r2SCAN+rVV10 gives Al2Se3 (space group Cc) ((001) biaxial strain, ε = +2%) a strain energy of 4.331 meV atom⁻¹ and a mean in-plane stress σ∥ (positive = tensile) of 1.308 GPa.